crystal, space group, functional, remark, result, experimental value
K3GdF6, P21/c, DFT-PBEsol, without LO-TO splitting, maximum zone-center phonon frequency (no LO-TO splitting) 453 cm^-1, -
K2Zn(CN)4, Fd-3m, DFT (LDA), -, formation energy -0.10 eV atom⁻¹, formation enthalpy = -100 kJ/mol (298 K)